Computed values

MgO(111) pre-hydroxylated to 13.1 bridging OH/nm², with 9.8 OH/nm² subsequently displaced by Cl, 0.92 nm² cell
functional: r²SCAN+rVV10
remark: a rebuilt layer, which a real surface needn't reach; this coverage is unstable against its neighbours, or a lower structure was missed
valence band edge of the top half of the slab, referenced to the vacuum level: -7.61 eV

initially adsorbate-free β-Si₃N₄(0001) surface in a rearranged configuration, with N atoms replaced at an areal density of 4.0 nm⁻², each by 3 F, 1.50 nm² cell
functional: HSE06//r²SCAN+rVV10
remark: a rebuilt layer, which a real surface needn't reach
valence band edge of the top half of the slab, referenced to the vacuum level: -8.44 eV
lowest unoccupied state in the upper half of the slab, referenced to the vacuum level: -1.93 eV

rearranged form of fluorinated β-Ga2O3(010), with terminal F and bridging F, 1.37 nm² cell
functional: HSE06//r²SCAN+rVV10
valence band edge of the top half of the slab, referenced to the vacuum level: -10.48 eV
lowest unoccupied state in the upper half of the slab, referenced to the vacuum level: -5.82 eV

initially clean bixbyite Y₂O₃(111) with 3.1 O atoms per nm² each replaced by 2 Cl, 1.94 nm² cell
functional: HSE06//r²SCAN+rVV10
remark: a rebuilt layer, which a real surface needn't reach
valence band edge of the top half of the slab, referenced to the vacuum level: -8.33 eV
lowest unoccupied state in the upper half of the slab, referenced to the vacuum level: -2.54 eV